DFT results

[LAK on r²SCAN geometries] amorphous InGaZnO4 of low density (4.75 g/cm³), In atom (neighbours O at 2.10, 2.17, 2.19 and 2.20 Å; H at 1.75 Å; nearest metal Ga at 2.95 Å; 1.75 Å from the defect) at interstitial H (charge -1; as H on metal; nearest metals In at 1.7 Å, Ga at 2.8 Å, Ga at 3.5 Å and Zn at 3.7 Å) (remark: such values missed their lab check, which had only other elements; a learned potential made the glass; usually not the lowest form at this charge): quadrupole coupling C_Q of ¹¹⁵In = 454 MHz, field-gradient asymmetry η = 0.70